formula & case & theory & remark & result \\
\hline
thermal ALD of Mo on Mo(110) from MoHCp(CO)3, then H2O & doses: 10 Pa for 2 s then 100 Pa for 10 s, with 5 s purges & a mean-field microkinetic model on optB88-vdW//rev-vdW-DF2 (worse than guessing on published processes) & this model missed its lab check; the model has no sink for the precursor's carbon, so any that stays limits growth; saturation is unsure, as dense layers rebuild the surface; no growth of Mo, with solid C favoured; that may be false, as this functional puts deposition too far uphill & net growth per cycle of molybdenum at a deposition temperature of 300 °C 0.063 atoms/nm² \\
thermal ALD of Mo5Si3 on Si-terminated Mo5Si3(110) from Mo((CH3)3CN)2(N(CH3)2)2, then Si2H6 & doses: 10 Pa for 2 s then 100 Pa for 10 s, with 5 s purges & a mean-field microkinetic model on RPBE//rev-vdW-DF2 (worse than guessing on published processes) & this model missed its lab check; growth from the precursor alone may be false; the model has no sink for the precursor's carbon, so any that stays limits growth; saturation is unsure, as dense layers rebuild the surface; no growth of Mo5Si3; that may be false, as this functional puts deposition too far uphill & net growth per cycle of molybdenum at a deposition temperature of 400 °C 0.00 atoms/nm²; net growth per cycle of silicon at a deposition temperature of 400 °C 0.00 atoms/nm² \\
thermal ALD of MoSi$_2$ with MoBr$_4$ precursor followed by SiH$_2$I$_2$ co-reactant on MoSi$_2$(10-11) (hexagonal phase, Si termination) & doses: 10 Pa for 2 s then 100 Pa for 10 s, with 5 s purges & a mean-field microkinetic model on optB88-vdW//rev-vdW-DF2 (worse than guessing on published processes) & this model missed its lab check; growth from the precursor alone may be false; some by-products' volatility is assumed; saturation is unsure, as dense layers rebuild the surface; self-limited growth; the amount may depend on the film's assumed reach & net growth per cycle of molybdenum at a deposition temperature of 400 °C 11 atoms/nm²; net growth per cycle of silicon at a deposition temperature of 400 °C 23 atoms/nm² \\
thermal ALD of Mo2N on Mo/N-terminated β-Mo2N(001) from Mo(CO)6, then NH3, then H2 & doses: 10 Pa for 2 s then 100 Pa for 10 s then 100 Pa for 10 s, with 5 s purges & a mean-field microkinetic model on rev-vdW-DF2 (worse than guessing on published processes) & this model missed its lab check; the model lacks some of a nitride's states, so a lack of growth may be false; growth from the precursor alone may be false; the model has no sink for the precursor's carbon, so any that stays limits growth; saturation is unsure, as dense layers rebuild the surface; unlimited, CVD-like growth from an endless supply of gas, off the film's composition, with solid C favoured; the amount may depend on the film's assumed reach; the precursor alone deposits more if its residues can form a compound & net growth per cycle of molybdenum at a deposition temperature of 400 °C 3000 atoms/nm²; net growth per cycle of nitrogen at a deposition temperature of 400 °C 3000 atoms/nm² \\